First-principles data

compound	symmetry	functional	remark	result
HgC4N2H4Cl2	C2/m	r2SCAN+rVV10	-	electron affinity (EA) of a single layer 3.79 eV; layer thickness z_max − z_min from atomic coordinates 3.81 angstrom; repeat distance per layer in the bulk 5.83 angstrom; d_min (interlayer, atom to atom) 2.65 angstrom
C2H3O7PU	#14	r2SCAN+rVV10	-	electron affinity (EA) of a single layer 4.58 eV; layer thickness z_max − z_min from atomic coordinates 9.03 angstrom; repeat distance per layer in the bulk 6.78 angstrom; d_min (interlayer, atom to atom) 1.59 angstrom
MnPSe3	#12	r2SCAN+rVV10	-	electron affinity (EA) of a single layer 4.09 eV; layer thickness z_max − z_min from atomic coordinates 3.40 angstrom; lattice strain on going from bulk to free-standing monolayer 0.0 %; repeat distance per layer in the bulk 6.76 angstrom; d_min (interlayer, atom to atom) 3.96 angstrom
F2O6P2Te	#147	r2SCAN+rVV10	-	electron affinity (EA) of a single layer 3.06 eV; layer thickness z_max − z_min from atomic coordinates 6.44 angstrom; lattice strain on going from bulk to free-standing monolayer -0.3 %; repeat distance per layer in the bulk 6.82 angstrom; d_min (interlayer, atom to atom) 2.98 angstrom
AtOY	#129	r2SCAN+rVV10	-	electron affinity (EA) of a single layer 2.54 eV; layer thickness z_max − z_min from atomic coordinates 6.15 angstrom; lattice strain on going from bulk to free-standing monolayer 0.0 %; repeat distance per layer in the bulk 9.48 angstrom; d_min (interlayer, atom to atom) 4.36 angstrom
Au2F8Pd	#12	r2SCAN+rVV10	-	electron affinity (EA) of a single layer 7.11 eV; layer thickness z_max − z_min from atomic coordinates 2.50 angstrom; repeat distance per layer in the bulk 3.68 angstrom; d_min (interlayer, atom to atom) 2.64 angstrom
GeO4SrTl2	#31	r2SCAN+rVV10	-	electron affinity (EA) of a single layer 2.27 eV; layer thickness z_max − z_min from atomic coordinates 5.39 angstrom; repeat distance per layer in the bulk 8.03 angstrom; d_min (interlayer, atom to atom) 3.75 angstrom
As	#166	r2SCAN+rVV10	-	electron affinity (EA) of a single layer 3.75 eV; layer thickness z_max − z_min from atomic coordinates 1.37 angstrom; lattice strain on going from bulk to free-standing monolayer -5.4 %; repeat distance per layer in the bulk 3.58 angstrom; d_min (interlayer, atom to atom) 3.17 angstrom
Cl3F10K3Sn5	#63	r2SCAN+rVV10	-	electron affinity (EA) of a single layer 2.02 eV; layer thickness z_max − z_min from atomic coordinates 7.41 angstrom; repeat distance per layer in the bulk 9.44 angstrom; d_min (interlayer, atom to atom) 3.60 angstrom
S6Ta2V	#8	r2SCAN+rVV10	-	electron affinity (EA) of a single layer 5.84 eV; layer thickness z_max − z_min from atomic coordinates 3.07 angstrom; lattice strain on going from bulk to free-standing monolayer 0.0 %; repeat distance per layer in the bulk 6.13 angstrom; d_min (interlayer, atom to atom) 3.58 angstrom
B2BaO6Pb2	#147	r2SCAN+rVV10	-	electron affinity (EA) of a single layer 1.07 eV; layer thickness z_max − z_min from atomic coordinates 5.97 angstrom; lattice strain on going from bulk to free-standing monolayer -0.2 %; repeat distance per layer in the bulk 8.52 angstrom; d_min (interlayer, atom to atom) 3.78 angstrom
Br8Pb3Sn	#166	r2SCAN+rVV10	-	electron affinity (EA) of a single layer 4.08 eV; layer thickness z_max − z_min from atomic coordinates 3.40 angstrom; lattice strain on going from bulk to free-standing monolayer -0.9 %; repeat distance per layer in the bulk 6.23 angstrom; d_min (interlayer, atom to atom) 3.86 angstrom
Cl8Ge2InNa	#2	r2SCAN+rVV10	-	electron affinity (EA) of a single layer 3.25 eV; layer thickness z_max − z_min from atomic coordinates 5.68 angstrom; repeat distance per layer in the bulk 6.80 angstrom; d_min (interlayer, atom to atom) 3.11 angstrom
PbI2	P-3m1	r2SCAN+rVV10	-	electron affinity (EA) of a single layer 3.67 eV; layer thickness z_max − z_min from atomic coordinates 3.77 angstrom; lattice strain on going from bulk to free-standing monolayer 0.0 %; repeat distance per layer in the bulk 7.05 angstrom; d_min (interlayer, atom to atom) 4.21 angstrom
Pr(NH2SO3)3·2H2O	#2	r2SCAN+rVV10	4f levels left out	electron affinity (EA) of a single layer 1.28 eV; layer thickness z_max − z_min from atomic coordinates 7.66 angstrom; repeat distance per layer in the bulk 7.89 angstrom; d_min (interlayer, atom to atom) 1.83 angstrom
Cr2XeF10	P-1	r2SCAN+U+rVV10	-	electron affinity (EA) of a single layer 7.05 eV; monolayer total magnetic moment 2 μB per formula unit; layer thickness z_max − z_min from atomic coordinates 7.32 angstrom; repeat distance per layer in the bulk 8.26 angstrom; d_min (interlayer, atom to atom) 2.74 angstrom